Calculated properties

transition-state theory on RPBE with PBEsol's prefactor predicts that a single Cu adatom on two layers of pseudomorphic Rh on Ru(0001) (remark: not checked against measurements; the program warned about an electronic state; the added element's arrangement is assumed; only a scale, as the barrier is under 3 kT) has a rate constant k_hop(250 °C) per path, easiest direction of 2.3e+11 s⁻¹ and a rate constant k_hop(400 °C) per path, easiest direction of 3.7e+11 s⁻¹.

rev-vdW-DF2 predicts that the reaction RhCp(CO)2* → RhCp(CO)* + CO* on Rh(111) precovered with 5.1 H per nm² (simulation cell of 1.57 nm² in the surface plane) (remark: this method missed its lab check on clean surfaces' barriers) has an E_a from the adsorbed reactant of 0.08 eV, a TS energy vs. gas-phase reactant of -3.05 eV and a ΔE_a,app (covered − clean), with gas-phase reference states of 0.08 eV.

ωB97M-V//PBE0-D3(BJ) gives the gas-phase reaction WCp(CO)2(NO) → W(CO)2(NO) + Cp (remark: not checked against measurements) a ΔH_diss(298 K) of the bond of 568.2 kJ/mol, a Δ_rG (298 K, 1 bar) of 504 kJ/mol, a Δ_rG (500 K, 1 bar) of 459 kJ/mol and a Δ_rG (700 K, 1 bar) of 414 kJ/mol.

rev-vdW-DF2//r²SCAN+rVV10 predicts that the removal of one surface atom as AlCl(g) on initially bare Al(111), after adsorbing 7.3 Cl per nm² (0.83 nm² cell) (remark: not checked against measurements; a rebuilt layer, which a real surface needn't reach; an upper bound) has an E_rem, lowest value among the sites found, any ligands sourced from the surface of 2.01 eV.

r²SCAN+rVV10 predicts that H2O2 adsorbed on bare CoSi2(111), ending in a Si-Co-Si trilayer (coverage 0.91 per nm², intact) (remark: not checked against measurements; at best metastable, as a reacted form is lower in r2SCAN+rVV10) has an adsorbate binding energy E_b (more negative = stronger binding) of -0.34 eV.

r²SCAN+rVV10 gives the reaction BuSH → SH* + C4H9* (BuSH = butanethiol) on clean (100) surface of TiN (lateral cell area: 1.16 nm²) a Bader atomic charge of the C atom taking part in the reaction, at the transition state of -0.04 e and a Bader atomic charge of the S atom taking part in the reaction, at the transition state of -0.39 e.

r²SCAN+rVV10 predicts that a free-standing (100) film of 6 cation layers cut from non-polar orthorhombic (Pbcn) ZrO2 (indexed on a 5.0 × 5.6 × 5.2 Å cell, in-plane lattice relaxed, with areas as cut, bare) (remark: not checked against measurements; the Pbcn crystal isn't quite a minimum; the film left that phase as it relaxed, and what it became depends on the search) has an average net cation charge from Bader analysis in cation layer 1, counted from the termination with the higher vacuum level of 2.61 e, an average net cation charge from Bader analysis in cation layer 2, counted from the termination with the higher vacuum level of 2.66 e, an average net cation charge from Bader analysis in cation layer 3, counted from the termination with the higher vacuum level of 2.68 e, an average net cation charge from Bader analysis in cation layer 4, counted from the termination with the higher vacuum level of 2.68 e, an average net cation charge from Bader analysis in cation layer 5, counted from the termination with the higher vacuum level of 2.67 e and an average net cation charge from Bader analysis in cation layer 6, counted from the termination with the higher vacuum level of 2.58 e.

transition-state theory on r²SCAN+rVV10 gives bis(tert-butylimido)bis(dimethylamido)molybdenum adsorbed on a full inhibitor layer of pyridine (bound by pyridine → C5H4N* + ½ H2; 4.6 per nm²) on clean Mo(110) surface (1.54 nm² supercell, gas pressure 10 Pa) (remark: not checked against measurements; with estimated vibrations) a log10 θ_eq of the intact molecule at 250 °C, neglecting reactions of -9.1.

DFT-LDA predicts that the Ruddlesden-Popper phase Sr3Ti2O7 ((001) film clamped to the lattice of SrMoO3, space group Cmc21, the ideal Ruddlesden-Popper cell's axes a ≤ b, single domain at 0 K and fixed strain) (remark: the same calculation in r2SCAN+rVV10 missed its lab check; functionals give different space groups; the cell is polar, so this may be a frozen ferroelectric's response) has a large-signal out-of-plane permittivity over ±1 MV/cm of 23.4, a change in out-of-plane polarization from 0 to 1 MV/cm of 1.98 μC/cm2 and a stored energy density at an out-of-plane field of 1 MV/cm of 0.99 J/cm³.

rev-vdW-DF2//r²SCAN+rVV10 predicts that the reaction Zn* + F* + HBr(g) → ZnBr* + HF(g) at a top Zn atom (originally bonded to 4 F and 1 O) on fluorinated wurtzite ZnO (10-10) surface with an F coverage of 11.9 nm⁻² (lateral cell area of 1.34 nm²) (remark: not checked against measurements; the surface is metastable, as it has a lower form) has a ligand uptake energy (negative = exothermic) of -0.72 eV.

scalar-relativistic PBE0 predicts that the cadmium–bismuth neutral-atom pair in isolation (lowest-energy state found, with respect to the isolated atoms) (remark: not checked against measurements) has a potential energy of interaction with the atoms 0.9 Å apart of 544.1 eV, a potential energy of interaction with the atoms 1 Å apart of 348.2 eV and a potential energy of interaction with the atoms 1.1 Å apart of 225.1 eV.

HSE06 on r²SCAN geometries gives a Ga atom (with a share of the trapped electrons; neighbours O at 1.90, 1.93 and 1.94 Å; nearest metal Zn at 2.49 Å; 3.8 Å from the defect) at an O vacancy (charge 0; the missing O was bonded to 2 Ga and 1 Zn; nearest metals Ga at 2.3 Å, Zn at 2.7 Å, Ga at 3.1 Å, Ga at 3.2 Å and Zn at 3.5 Å) in amorphous InGaZnO4 (remark: such values missed their lab check; a learned potential made the glass; includes a lasting rearrangement of the glass) a ⁷¹Ga quadrupole coupling C_Q (eQV_zz/h) of -25.8 MHz and an EFG asymmetry parameter η of 0.21.